Compound & Space group & System & Method & Result \\
\hline
trigonal Pb₃Te₂Se & P-3m1 & temperature: 300 & derived from AMSET without the carriers' screening of phonons (r2SCAN's bands fitted to HSE06's, with spin-orbit coupling), and from the phonons' Boltzmann equation (r2SCAN+rVV10) & figure of merit zT at 900 K and optimal electron doping, with κl scaled from its 300 K value 0.87 \\
CuSiF6 & P-1 & - & r2SCAN+U & density 3.93 g/cm3; formation energy ΔEcp relative to the most competing phases -7 meV per atom \\
trigonal ScAl₄Ti₅N₁₀ & P3m1 & spin-orbit: if heavy & linear response in r2SCAN & electron-phonon coupling parameter λel-ph 0.73 \\
tetragonal Ba₂PbInTi₂Nb₂O₁₂ & P-4m2 & - & r2SCAN, with independent particles & imaginary part of the film's refractive index at 248 nm 1.67; optical constant n of the film at a wavelength of 248 nm 2.72 \\